With Boltzmann equation in r2SCAN+U, we obtain for CdFe2F6 (P4_2/mnm, No. 136) (temperature: 300, grain: 50) (remark: without scattering by spins) a mean lattice thermal conductivity at 300 K by the Boltzmann equation in r2SCAN+U of 3.38 W/(m K), a lattice thermal conductivity in its worst direction at 300 K by the Boltzmann equation in r2SCAN+U of 3.22 W/(m K), a ratio of the best direction's lattice thermal conductivity to the worst's at 300 K by the Boltzmann equation in r2SCAN+U of 1.15 and a mean lattice thermal conductivity in r2SCAN+U at 300 K in grains of 50 nm of 2.5 W/(m K).
Calculations on LiCuO2 (C2/m, No. 12) (temperature: 300) with Boltzmann equation in r2SCAN+U yield a mean lattice thermal conductivity at 300 K by the Boltzmann equation in r2SCAN+U of 15.47 W/(m K), a lattice thermal conductivity in r2SCAN+U at 300 K in the worst direction of 5.66 W/(m K), a ratio of the lattice thermal conductivity in r2SCAN+U at 300 K in the best direction to that in the worst of 5.8, a mean width of the phonons, as a share of their frequency, in r2SCAN+U at 300 K of 3.6 % and a share of the lattice thermal conductivity that is tunnelling between modes at 300 K by the Boltzmann equation in r2SCAN+U of 2.05 %.
Calculations on Cu13Mg3Co4Pt3Rh3O26 (R3, No. 146) (temperature: 300, grain: 50) with Boltzmann equation in r2SCAN+U yield a mean lattice thermal conductivity at 300 K by the Boltzmann equation in r2SCAN+U of 26.34 W/(m K), a lattice thermal conductivity in its worst direction at 300 K by the Boltzmann equation in r2SCAN+U of 23.95 W/(m K), a ratio of the best direction's lattice thermal conductivity to the worst's at 300 K by the Boltzmann equation in r2SCAN+U of 1.30, a mean width of the phonons, as a share of their frequency, at 300 K by the Boltzmann equation in r2SCAN+U of 0.81 % and a mean lattice thermal conductivity in r2SCAN+U at 300 K in grains of 50 nm of 6.0 W/(m K).
Calculations on ZnMn3Al8O16 (P-4m2) (temperature: 300) with Boltzmann equation in r2SCAN+U (remark: without scattering by spins) yield a mean lattice thermal conductivity at 300 K by the Boltzmann equation in r2SCAN+U of 18.27 W/(m K), a lattice thermal conductivity in r2SCAN+U at 300 K in the worst direction of 18.1 W/(m K) and a ratio of the best direction's lattice thermal conductivity to the worst's at 300 K by the Boltzmann equation in r2SCAN+U of 1.02.
Calculations on MgMoO4 (P21/c) (temperature: 300) with Boltzmann equation in r2SCAN+U yield a mean lattice thermal conductivity at 300 K by the Boltzmann equation in r2SCAN+U of 0.88 W/(m K), a lattice thermal conductivity in its worst direction at 300 K by the Boltzmann equation in r2SCAN+U of 0.79 W/(m K), a ratio of the best direction's lattice thermal conductivity to the worst's at 300 K by the Boltzmann equation in r2SCAN+U of 1.22, a mean width of the phonons, as a share of their frequency, in r2SCAN+U at 300 K of 7.2 % and a share of the lattice thermal conductivity that is tunnelling between modes in r2SCAN+U at 300 K of 70 %.
Calculations on gamma′-V2O5 (Pnma) (temperature: 300) with Boltzmann equation in r2SCAN+U yield a mean lattice thermal conductivity at 300 K by the Boltzmann equation in r2SCAN+U of 2.12 W/(m K), a lattice thermal conductivity in its worst direction at 300 K by the Boltzmann equation in r2SCAN+U of 1.26 W/(m K), a ratio of the best direction's lattice thermal conductivity to the worst's at 300 K by the Boltzmann equation in r2SCAN+U of 2.74, a mean width of the phonons, as a share of their frequency, in r2SCAN+U at 300 K of 4.2 % and a share of the lattice thermal conductivity that is tunnelling between modes in r2SCAN+U at 300 K of 29 %. Measurements on V2O5 (Pmmn) find a thermal conductivity of 4.4 W/(m K) (298 K).
Calculations on Cu2AsO4 (P-1, No. 2) (temperature: 300) with Boltzmann equation in r2SCAN+U (remark: without scattering by spins) yield a mean lattice thermal conductivity at 300 K by the Boltzmann equation in r2SCAN+U of 1.07 W/(m K), a lattice thermal conductivity in its worst direction at 300 K by the Boltzmann equation in r2SCAN+U of 0.81 W/(m K) and a ratio of the best direction's lattice thermal conductivity to the worst's at 300 K by the Boltzmann equation in r2SCAN+U of 1.77.
With Boltzmann equation in r2SCAN+U, we obtain for TiTaO4 (P-42_1m, No. 113) (temperature: 300) (remark: without scattering by spins) a mean lattice thermal conductivity at 300 K by the Boltzmann equation in r2SCAN+U of 10.24 W/(m K), a lattice thermal conductivity in its worst direction at 300 K by the Boltzmann equation in r2SCAN+U of 9.10 W/(m K) and a ratio of the best direction's lattice thermal conductivity to the worst's at 300 K by the Boltzmann equation in r2SCAN+U of 1.19.